Calculated properties

[DFT-r2SCAN] amorphous InGaZnO₄ cooled from the melt at 3 K/ps, Ga atom (bonded to 4 O; 1.85 Å from the defect) at an O vacancy (charge +2; the missing O was bonded to 2 Ga and 1 Zn; nearest metals Ga at 1.9 Å, Zn at 1.9 Å, Ga at 2.0 Å, Zn at 3.2 Å and Zn at 3.3 Å) (remark: such values missed their lab check; a learned potential made the glass; the sign means little, as η is near 1): C_Q(⁷¹Ga) = 14.9 MHz, η (EFG) = 0.92